formula  system  method  remark  result
a regular Si-Si bond with added F near the interface of SiO2 on Si0.5Ge0.5(001) strained to Si  1.6 Å into the Si0.5Ge0.5 from interface 1  HISS  one site in one model; not checked against measurements  fluorine binding energy (positive when bound, relative to the free atom) for a charge-conserving reaction at q = +1 5.59 eV; Eb vs. free F atom (EF = EV of Si₀.₅Ge₀.₅, positive when bound) 4.29 eV; binding energy with respect to free atomic fluorine for a mid-gap Fermi level in Si₀.₅Ge₀.₅ (positive means favourable) 3.80 eV
carbon substituting for oxygen together with added fluorine near the amorphous SiO₂/amorphous InGaZnO₄ interface  distance from interface 1 into the amorphous InGaZnO₄: 1.7 Å  r2SCAN meta-GGA  one site in one model; includes a wider rearrangement of the stack; an unsure charge correction; the passivant doesn't stay bonded at the defect; not checked against measurements  fluorine binding energy (positive when bound, relative to the free atom) for a charge-conserving reaction at q = +4 2.41 eV
•N≡Ga3 dangling bond with an added F, near the interface of Al₂O₃ on GaN(0001)  1.3 Å from the Al₂O₃/N-face GaN(0001̄) interface (interface 2), on the GaN side  HSE06 hybrid DFT  one site in one model; the site was built around H, so may be tight; a lower structure may be missing; the passivant doesn't stay bonded at the defect; the defect moves or rebonds away from this site; its depth differs with its charge; not checked against measurements  BE w.r.t. free F atom (positive = bound, EF at GaN CB edge) 3.72 eV